Simulation summary

Within r²SCAN, an O atom (bonded to 2 In and 1 Ga; 3.27 Å from the defect) at an O vacancy (charge 0; the missing O was bonded to 2 In and 1 Ga; nearest metals In at 1.7 Å, In at 1.9 Å, Ga at 2.0 Å, In at 3.6 Å and In at 3.8 Å) in amorphous In-Ga oxide (In:Ga = 2:1) (remark: such values missed their lab check; a learned potential made the glass) is found to have a ¹⁷O quadrupole coupling constant (C_Q) of -2.27 MHz and a quadrupole asymmetry parameter η of 0.70.

Within r²SCAN, a Si dangling bond (backed by two Si and one Ge, a centre of the Pb family) with added O near the interface of SiO2 on Si0.75Ge0.25(001) coherently strained to Si (d_int = 0.9 Å (in Si0.75Ge0.25, from interface #1)) (remark: one site in one model; the site was built around H, so may be tight; a lower structure may be missing; the passivant also bonds to other atoms; includes a wider rearrangement of the stack; not checked against measurements) is found to have an E_b(O) at constant q = +1 (vs. free O atom, E_b > 0 means bound) of 7.84 eV.